Computed values

With GAM, we obtain for a (112̄0)-oriented surface of strontium nickel copper silicide SrNiCuSi (P6̄m2) (film 8.1 angstroms in thickness) a work function of 3.26 eV. Calculations on a (101̄0)-oriented surface of iron arsenide Fe₃As (P6₃/mmc) (film 4.3 angstroms in thickness) with PBEsol+SOC yield a work function of 4.61 eV. With TM, we obtain for a (100)-oriented surface of Sr-Mg-Pt-Ga compound SrMgPtGa₂ (Imm2) (film 4.4 angstroms in thickness) a work function of 2.83 eV. Calculations on a 2D sheet of zirconium tantalum selenide Zr₂TaSe₆ (C2/m) (2L) with rVV10 yield a work function of 5.14 eV. With r2SCAN+rVV10, we obtain for a (110)-oriented surface of Ti-W-Ir compound Ti₃WIr₂ (P4/mmm) (film 8.8 angstroms in thickness) a work function of 4.57 eV. Calculations on a (110)-oriented surface of W-Mo-Cr compound W₄Mo₄Cr (Fmmm) (film 8.0 angstroms in thickness) with hybrid DFT (HSE06) yield a work function of 4.09 eV. With hybrid DFT (HSE06), we obtain for the (100) surface of AgCu4Al2 (I4/mmm) (7.5 Å film) a work function of 3.98 eV. Calculations on a slab model of the (010) surface of Al₃Au₂NiSc₂Zr (approximately 12 Å in thickness, {10-10}-oriented with respect to the parent hexagonal axes) with hybrid DFT (HSE06) yield a work function of 3.89 eV.